r2SCAN meta-GGA predicts that Sc2MgRh4Ga in P4/mmm has a mean Bader basin volume (Sc) of 9.6 Å³, a mean Bader basin volume (Mg) of 5.2 Å³, a mean Bader basin volume (Rh) of 21.1 Å³ and a mean Bader basin volume (Ga) of 12.9 Å³.
r2SCAN meta-GGA gives YbGaAl in P6$_{3}$/mmc a mean Bader basin volume (Yb) of 16.7 Å³, a mean Bader basin volume (Ga) of 28.5 Å³ and a mean Bader basin volume (Al) of 15.9 Å³.